Compound, Symmetry, Theory, Vibrational free energy (50 K) [meV/atom], Vibrational free energy (100 K) [meV/atom], Vibrational free energy (200 K) [meV/atom], Vibrational free energy (298 K) [meV/atom], Vibrational free energy (600 K) [meV/atom], Vibrational free energy (1000 K) [meV/atom]
Ba2CuWO6, I4/mmm, r2SCAN, 56, 53, 41, 20, -82, -275
NaAlGe, P4/nmm, r2SCAN, 33, 30, 12, -16, -145, -374
Na3Co(NO2)6, R-3, r2SCAN+U, 96, 94, 83, 66, -19, -182
CuRhAsO6, P-31c, r2SCAN, 73, 72, 65, 51, -26, -182
Na4BeAlSi4O12Cl, I-4, r2SCAN, 86, 85, 77, 62, -15, -169
Sm3BeCrS7, P63, r2SCAN, 42, 39, 24, -1, -117, -330
RbEuI3, Cmcm, r2SCAN+rVV10, 9, -3, -43, -95, -301, -633
Zr5Ga3, P63/mcm, r2SCAN, 27, 24, 3, -28, -168, -413